Simulation summary

LAK ΔSCF on r2SCAN geometries run on amorphous gallium zinc oxide with an atomic Ga:Zn ratio of 5:1, Ga atom (with a share of the trapped electrons; neighbours O at 1.85, 1.90 and 1.95 Å; nearest metal Ga at 2.39 Å; 1.49 Å from the defect) at an O vacancy (charge 0; the missing O was bonded to 3 Ga; nearest metals Ga at 1.5 Å, Ga at 1.6 Å, Ga at 2.8 Å, Ga at 3.1 Å and Ga at 3.7 Å) (remark: not checked against measurements; a learned potential made the glass) finished: Ga 2p core-level shift (CLS) from the mean Ga binding energy in the pristine film = -0.25 eV
a mean-field microkinetic model on RPBE//rev-vdW-DF2 (worse than guessing on published processes) run on thermal ALD of CuAl2 on Al-terminated θ-CuAl2(001) from Cu(P(CH3)3)(acac), then Al(CH3)2Cl, then H2, doses: 10 Pa for 2 s then 100 Pa for 10 s then 100 Pa for 10 s, with 5 s purges, acac: acetylacetonate (remark: this model missed its lab check; the precursor already loosens a ligand as it lands; the model has no sink for the precursor's carbon, so any that stays limits growth; saturation is unsure, as dense layers rebuild the surface; the cycles deposit an excess of the co-reactant's metal, with solid Al2O3 favoured; the co-reactant alone keeps depositing its own metal) finished: net growth per cycle (GPC) of Cu at 400 °C = 0.00 atoms/nm²
DD-PBE0 on HSE06 geometries run on beta-Si3N4 [P63/m], Al on Si's site next to Mg on Si's site, charge 0, spin 1/2, about C1 symmetry, nucleus: Mg with 4 N at 1.91 to 2.05 Å, part of the defect, 2.05 Å from the atom with the most spin (remark: the isotropic part lacks core polarization) finished: A_iso(²⁵Mg) = 2.79 MHz, ²⁵Mg axial hyperfine parameter b (A∥ = a + 2b) = -0.24 MHz
r2SCAN+rVV10 run on C54-type TiSi2(001), clean and reconstructed, after N adsorption at 5.1 nm⁻², 1.57 nm² slab cell (remark: a rebuilt layer, which a real surface needn't reach; from a provisional projection) finished: mean ICOHP before surface modification of the Ti–Si and Ti–Ti backbonds that stay unbroken (surface Ti that binds 1 of the added N atoms) = -1.69 eV, mean back-bond ICOHP after the modification step for surface titanium bearing 1 added N (intact bonds to silicon and titanium only) = -1.73 eV
HSE06 on r2SCAN geometries run on In-Ga-Zn oxide (amorphous, 1:3:2 metal atomic ratio), O atom (of those within 4 Å) whose 1s level changes most at an O vacancy (charge 0) (remark: such values missed their lab check; a learned potential made the glass; some sites include a lasting rearrangement of the glass) finished: ¹⁷O C_Q magnitude (mean of 32 sites) = 4.36 MHz, smallest absolute ¹⁷O quadrupole coupling constant C_Q among 32 sites = 1.67 MHz, max abs(C_Q) of ¹⁷O over 32 sites = 6.33 MHz, ¹⁷O NQCC (C_Q) magnitude scatter (1σ, N = 32 sites) = 1.35 MHz, absolute value of C_Q(¹⁷O), averaged over the 10 sites with 2 Ga + 1 Zn coordination = 5.13 MHz, absolute value of C_Q(¹⁷O), averaged over the 5 sites with 1 Ga + 3 Zn coordination = 3.42 MHz
r2SCAN run on CoSi2 [Fm-3m], cleavage through a sheet of Ru on Co sites in the (111) plane, fluorite-type structure, 2.05 Ru per nm² or 1 per 4 primitive cells of the plane, neutral cell, cut between atomic planes 1.53 Å apart, with Si outermost on both sides finished: decohesion stress at 2.2 Å opening without atomic relaxation = 2.16 GPa
r2SCAN+rVV10 run on single Pt adatom on a pseudomorphic Ag overlayer two atomic layers thick on Pt(111) (remark: this method missed its lab check on metal adatoms; the program warned about an electronic state; the slab's magnetism may be an artefact; the added element's arrangement is assumed) finished: adatom adsorption energy, E_ads = E(slab+atom) − E(slab) − E(atom) = -3.999 eV
ωB97M-V//r2SCAN+rVV10 run on XeF2 adsorbed at the bare (001) face of monoclinic HfO2, coverage 0.95 per nm², reacted: split into Xe (on Hf) and 2 × F (on Hf), 2 Xe-F bonds opened (remark: not checked against measurements; the surface is metastable, as it has a lower form; other products may be lower) finished: energy change on reactive adsorption of the gas-phase molecule (negative if exothermic) = -5.06 eV